Task: estimate the r²SCAN result for the (100) surface of In2GaAlTe4 (space group I-42m) (8.3 Å film).
Answer: electron affinity 4.8 eV

Q: What does rVV10 give for a two-dimensional structure of ordered W0.5Mo0.5STe (space group P2/m, monoclinic) (2 layers)?
A: The electron affinity is 5.0 eV.

Task: estimate the r²SCAN result for Ti substituting for V (site 2 of 2) in V4InC2As (space group P-6m2) (1 in 16).
Answer: density of states within about 0.4 eV of the Fermi level 0.590 states/eV per atom

Q: What does HSE give for Lu incorporated on the Sc sublattice (LuSc) in ScCu6Si2 (space group P4/mmm, tetragonal) (1 in 4) (remark: doubtful: it includes the strain energy of another functional's geometry)?
A: The substitution energy is -0.2 eV.

Q: What does r²SCAN give for the (001) surface of Sc5Co2 (space group C2/c) (12.6 Å film)?
A: The density of states within about 0.2 eV of the Fermi level is 1.004 states/eV per atom.

Q: What does SOGGA11 give for neutral Ag on the Pd site (AgPd) (site 2 of 4) in Pd9AgZn2 (space group P4/mmm, tetragonal) (48-atom cell, from the pure elements) (remark: doubtful: it includes the strain energy of another functional's geometry)?
A: The formation energy is 0.4 eV.

Q: What does r²SCAN give for Ag incorporated on the Pb sublattice (AgPb) (site 1 of 2) in Pb7SnS8 (space group I4/mmm, tetragonal) (1 in 14)?
A: The lattice constant a is 8.357 Å, the lattice constant c is 11.89 Å, the mean distance from the doped site to its 6 nearest neighbours is 2.897 Å and the change in volume per atom is -1.774 %.

Task: estimate the HSE result for Bi substituting for Be in orthorhombic BeSiN2 (space group Pna21) (1 in 8).
Answer: lattice constant a 5.074 Å, lattice constant b 5.901 Å, lattice constant c 4.803 Å, mean distance from the doped site to its 4 nearest neighbours 2.293 Å and change in volume per atom 8.557 %

Q: What does r²SCAN give for Au incorporated on the Ni sublattice (AuNi) in barium nickelate (space group P63mc, hexagonal) (1 in 6) (remark: doubtful: the cell isn't fully relaxed)?
A: The theoretical widest gap near the Fermi level is 1.206 eV and the theoretical gap between filled and empty levels is 0.000 eV.

Task: estimate the PBEsol+DMFT result for Ni2Se3 (space group R-3c, rhombohedral).
Answer: largest lasting moment of a d shell in the paramagnet 0.107 μB, largest instantaneous moment of a d shell 1.084 μB and mass enhancement of the quasiparticles 1.247

Q: What does r²SCAN give for LaYSbO4I (space group I4/mmm, tetragonal)?
A: The hole mass (harmonic mean over directions) is 3.490 m_e and the energy of mixing from LaY2O4I and LaSb2O4I in the P4/mmm structure is -53.18 meV/atom.

Task: estimate the LDA result for MgAlGaO4 (space group Imma, orthorhombic) (remark: doubtful: it includes the strain energy of another functional's geometry).
Answer: formation energy -2.9 eV per atom

Task: estimate the MACE-MPA-0+D3(BJ) (machine-learned potential) result for the (001) surface of AuInTe2 (space group I-42m, tetragonal) (13.8 Å film).
Answer: surface energy 0.3 J/m²

Q: What does optB86b-vdW give for 1T-NbSe2 (space group P-3m1)?
A: The density of states within about 0.4 eV of the Fermi level is 0.552 states/eV per atom.

Q: What does TASK give for P incorporated on the O sublattice (PO) (next to 5 Li and 1 U) in Li4UO5 (space group I4/m, tetragonal) (1 in 20)?
A: The net spin moment of the cell is 1.003 μB and the largest spin moment on one atom is 0.402 μB.

Q: What does PET-OMat-S (machine-learned potential) give for TaTi3Mo5 (space group Cm)?
A: The volume is 16 Å³ per atom.

Q: What does PET-OMat-S (machine-learned potential) give for Ta2Nb9 (space group C2/m)?
A: The shear modulus (Hill average) is 15.28 GPa, the Young's modulus (Hill average) is 44.53 GPa, the Poisson's ratio (Hill average) is 0.457, the longitudinal speed of sound in a polycrystal is 4.401 km/s, the transverse speed of sound in a polycrystal is 1.244 km/s and the elastic Debye temperature is 160.2 K.

Task: estimate the HSE result for Mo incorporated on the Si sublattice (MoSi) in zinc silicate (space group I-42d, tetragonal) (1 in 6).
Answer: substitution energy 4.9 eV

Task: estimate the MACE-MPA-0 (machine-learned potential) result for a neutral Cl-site vacancy (VCl) (site 2 of 2) in CaInCl3 (space group Cmcm, orthorhombic) (30-atom cell, from the pure elements) (remark: doubtful: it includes the strain energy of another functional's geometry).
Answer: formation energy 3.3 eV

Task: estimate the r²SCAN result for the (110) surface of MgSc3Zn (space group Cmcm, orthorhombic) (9.1 Å film).
Answer: work function 3.3 eV

Measurements on undoped CaI2 (P-3m1) find a band gap of 6.0 eV.
Q: What does r²SCAN0 give for a neutral Ca-site vacancy (VCa) in calcium iodide (space group R-3m, rhombohedral) (36-atom cell)?
A: The theoretical widest gap near the Fermi level is 4.279 eV, the theoretical gap between filled and empty levels is 0.866 eV, the net spin moment of the cell is 2 μB and the largest spin moment on one atom is 0.356 μB.

Task: estimate the HSE result for the (10-10) surface of alpha-uranium(VI) oxide (space group P-3m1, trigonal) (9.8 Å film).
Answer: surface energy 0.6 J/m²

Q: What does HSE give for Zr2TaMoC4 (space group R3m, rhombohedral)?
A: The density of states within about 0.2 eV of the Fermi level is 0.247 states/eV per atom.

Q: What does GGA-PBEsol give for a neutral Y-site vacancy (VY) (site 2 of 3) in Y3Sc4AlN8 (space group P2, monoclinic) (32-atom cell) (remark: doubtful: the moment doesn't fit the electron count, so bands are partly filled on this k-mesh)?
A: The net spin moment of the cell is 0.775 μB and the largest spin moment on one atom is 0.094 μB.